AlO3Ti in R32, rhombohedral
functional: r2SCAN
remark: the magnetic order is undecided
net magnetic moment: 0.00 μB/atom

Li3TaS4 in Pmn21
functional: r2SCAN
net magnetic moment: 0.00 μB/atom

NaCuPdO2 in Imma
functional: r²SCAN+rVV10
formation energy: -0.87 eV/atom

ZnTh$_2$HfP$_2$N$_8$ in C2
functional: PBEsol
net magnetic moment: 0.00 μB/atom

Mn4B6O13 in I-43m
functional: r²SCAN+U
shear modulus: 75 GPa
Young's modulus: 198 GPa

Co2FeS4 in Fd-3m
functional: PBE
density: 4.83 g/cm³
energy above competing phases: 71 meV/atom
cohesive energy: 4.31 eV/atom
states at Fermi level: 0.77 per eV per atom

AsBrCl$_4$ in P-43m
functional: r²SCAN+D4
volume: 34.1 Å³/atom

calcium gallium oxide CaGa$_2$O$_4$ in Pmmn
functional: a learned potential, which relaxed it where DFT didn't
volume, as a learned potential alone relaxes it: 11.64 Å³ per atom
formation energy, as a learned potential alone relaxes it: -2.589 eV per atom
energy above rivals, as a learned potential alone relaxes it: 23 meV per atom

calcium yttrium telluride Ca$_2$Y$_2$Te$_5$ in P-3m1
functional: HSE06
calculated band gap: 1.76 eV

sodium thallium iron oxide NaTl$_2$Fe$_3$O$_6$ in P1
functional: HSE06
calculated band gap: 3.25 eV

Gd-Pt-Sn compound GdPt$_8$Sn in P4/m
functional: PBE
formation energy: -0.41 eV/atom

Ta-V-Al compound Ta$_2$V$_3$Al$_{15}$ in I4/mmm
functional: PBE
net magnetic moment: 0.00 μB/atom